DFT results

[DFT (r2SCAN)] Sr2ZnPtO6 in I4/m: magnetic moment = 0.20 μB/atom
[DFT (r2SCAN)] LaFeRu in Imma: magnetic moment = 0.00 μB/atom